Computed values

Q: What does HSE06 on r²SCAN geometries give for an O atom (bonded to 2 In and 2 Zn; 2.78 Å from the defect) at an O vacancy (charge +2; the missing O was bonded to 1 In, 1 Ga and 2 Zn; nearest metals In at 2.4 Å, Zn at 2.4 Å, Ga at 2.6 Å, Zn at 3.0 Å and Zn at 3.2 Å) in amorphous InGaZnO4 (cooled at 270 K/ps) (remark: such values missed their lab check; a learned potential made the glass)?
A: The quadrupole coupling C_Q of ¹⁷O is 2.64 MHz.

Q: What does RPBE//rev-vdW-DF2 give for the reaction Ir(acac)3(g) + 5/8 chd(g) → Ir(s) + 9/8 C6H6(g) + 29/8 CH3CHO(g) + 19/8 CH2CO(g) (acac: acetylacetonate, chd: 1,3-cyclohexadiene) (remark: this method missed its lab check, putting depositions too far uphill)?
A: The electronic reaction energy is 2.30 eV, the reaction free energy with each gas at 1 bar (200 °C) is -2.89 eV, the reaction free energy with each gas at 1 bar (300 °C) is -3.85 eV and the reaction free energy with each gas at 1 bar (400 °C) is -4.80 eV.